{"compound": "CaLa2Se4", "space_group": "I-42d, no. 122", "system": "(100) face, top layer half a layer of Ca, then 2 Se, from the bulk band edges", "method": "r2SCAN+rVV10", "ionization potential [eV]": 4.72}
{"compound": "Ba2TbNbO6", "space_group": "I4/m, no. 87", "system": "(100) face, top layer O, then O and Ba2TbNbO2, from the bulk band edges", "method": "DFT-r2SCAN", "remark": "4f levels left out", "ionization potential [eV]": 6.10}
{"compound": "LiCrSi2O6 pyroxene", "space_group": "P2_1/c, no. 14", "system": "(100) face, top layer half a layer of O, then LiCr, O, 2 O, Si, Si, 2 O, O, LiCr, 2 O and O, from the bulk band edges", "method": "r2SCAN+U", "ionization potential [eV]": 7.21}
{"compound": "Ag2PbO2", "space_group": "C2/c", "system": "(20-1) surface, ending in half a plane of PbO2 over 2 Ag, PbO2 and 2 Ag, from the bulk band edges", "method": "DFT-r2SCAN", "ionization potential [eV]": 5.82}
{"compound": "AgCd2GaS4", "space_group": "Pmn2_1, no. 31", "system": "(110) face, top layer Ag, then S, from the bulk band edges", "method": "DFT-r2SCAN", "ionization potential [eV]": 6.08}
{"compound": "InGa2N3", "space_group": "Cmc2_1, no. 36", "system": "(100) face, top layer N, then Ga, from the bulk band edges", "method": "DFT-r2SCAN", "ionization potential [eV]": 6.24}
{"compound": "FePtSbO6", "space_group": "P-31c, no. 163", "system": "(10-12) face, top layer 2 O, then 2 O and PtSb, from the bulk band edges", "method": "DFT-HSE06", "ionization potential [eV]": 7.95}
{"compound": "Ba(N3)Cl", "space_group": "P2_1/m, no. 11", "system": "(010) face, top layer Ba(N3)Cl, then Ba(N3)Cl, from the bulk band edges", "method": "DFT-HSE06", "ionization potential [eV]": 6.64}
{"compound": "Cu2InBSe4", "space_group": "I-4, no. 82", "system": "(101) face, top layer Se, then B, from the bulk band edges", "method": "DFT-HSE06", "ionization potential [eV]": 5.80}
{"compound": "Cs3(HSeO4)(SeO4)", "space_group": "P21/m", "system": "(001) surface, ending in O over Cs, from the bulk band edges", "method": "DFT-HSE06", "ionization potential [eV]": 7.13}
{"compound": "RbPbIO6", "space_group": "P6322", "system": "(0001) surface, ending in half a plane of Rb over 3 O, from the bulk band edges", "method": "DFT-r2SCAN", "ionization potential [eV]": 5.36}
{"compound": "C26H20N4O18Tb2", "space_group": "P-1", "system": "(1-10) surface, ending in H (out of C2H2O) over H, O (out of CO), H (out of CH), H (out of HO), O (out of HO), C (out of CH), C (out of CO), O, C2HO (out of C2H2O) and C, from the bulk band edges", "method": "DFT-HSE06", "remark": "4f levels left out", "ionization potential [eV]": 7.42}
{"compound": "Zn2SnO4", "space_group": "P4122", "system": "(001) surface, ending in half a plane of Zn over ZnSnO4, from the bulk band edges", "method": "DFT-r2SCAN", "ionization potential [eV]": 6.49, "measured": "Zn2SnO4 (Fd-3m): ionisation energy = 7.94 eV"}
{"compound": "trirutile ZnTa2O6", "system": "(100) face, top layer 3 O, then ZnTa2, from the bulk band edges", "method": "DFT-HSE06", "ionization potential [eV]": 8.73}
{"compound": "TaVO5", "space_group": "P2_1/c, no. 14", "system": "(11-2) face, top layer 2 O, then half a layer of O and 2 V, from the bulk band edges", "method": "DFT-HSE06", "ionization potential [eV]": 10.25}
{"compound": "CaSn4Te5", "space_group": "I4/mmm", "system": "(001) surface, ending in SnTe over SnTe and CaTe, from the bulk band edges", "method": "DFT-HSE06", "ionization potential [eV]": 3.98}